First-principles data

| compound | case | functional | remark | binding energy E_b of the molybdenum 3d5/2 level with respect to the Fermi energy after calibration to one experimental line [eV] | Mo 3d5/2 core-level shift with respect to the substrate line [eV] |
|---|---|---|---|---|---|
| adsorbate-free Mo(110) | surface Mo atom (bonded to 10 Mo, and to F of the adsorbate; 0.1 Å above the adsorbate-free surface's top heavy atom; one of 3 alike) beside intact adsorbed SiF4, θ = 0.89 nm⁻² | PBEsol ΔSCF on r2SCAN+rVV10 geometries | its lab check passed, but had no case like this; at best metastable, as a reacted form is lower | 227.90 | 0.00 |